Within HSE06@PBE, InAlSb₂ in R3m (at 8 GPa) is found to have a theoretical smallest direct gap of 1.702 eV.